Computed values

Compound  Space group  Case  Theory  Remark  Energy of formation [eV per atom]
Pt3SSe2Te3  P3m1  -  PET-OMat-S (machine-learned potential)  doubtful: it includes the strain energy of another functional's geometry  -0.4
BaSrTaNbO6  F-43m  -  MACE-MPA-0 (machine-learned potential)  -  -3.0
W2VS5Te  P3m1  -  HSE06+D3(BJ)  -  -0.9
SrCo2GeP  Fmm2  Fmm2 configuration  LDA  doubtful: it includes the strain energy of another functional's geometry  -0.7
ReMn2Ga  Fm-3m  -  AM05  -  -0.1
Ni4Cu3In3  P2/m  -  r2SCAN  -  0.1
Hf3VC3N  R3m  -  WC  doubtful: it includes the strain energy of another functional's geometry  -1.2
HfTiPtS6  Cm  -  r2SCAN+rVV10  -  -1.3
Y4CoIrPd  P2/m  -  LDA  doubtful: it includes the strain energy of another functional's geometry  -0.5
LiLa2RuO6  C2/m  -  r2SCAN  doubtful: it includes the strain energy of another functional's geometry  -2.8
Mg3Pd4In2  P-3m1  -  LAK  doubtful: it includes the strain energy of another functional's geometry  -0.5
Ni4VSi3  Cmm2  -  RPA@r2SCAN  doubtful: it includes the strain energy of another functional's geometry  -0.3
MoIrNi  P21/m  -  PBEsol  -  -0.2
InAl3N2P2  Cmm2  -  LDA  doubtful: it includes the strain energy of another functional's geometry  -0.7
Ca2Zn4S5Te  P3  -  r2SCAN  -  -1.3
Ca3SiO  Imma  -  N12  doubtful: it includes the strain energy of another functional's geometry  -1.4
SnSi9C2  P3m1  -  r2SCAN  doubtful: it includes the strain energy of another functional's geometry  0.7
Mo3Au  Pm-3n  -  r2SCAN  -  0.2
Sc6SnGeSe4  C2/m  -  PBEsol  -  -1.4
ZrTaV4  I212121  -  r2SCAN  -  0.0
Ti2FeCoNi2GaAl  Pmm2  -  SevenNet-0 (machine-learned potential)  -  -0.6
MnPt4Ni4  I4/mmm  -  HSE06  doubtful  -0.4
Hf7Rh6  R-3m  -  vdW-DF  doubtful: it includes the strain energy of another functional's geometry  -0.7
Y6As2P3Te  C2/m  -  PBEsol  -  -1.6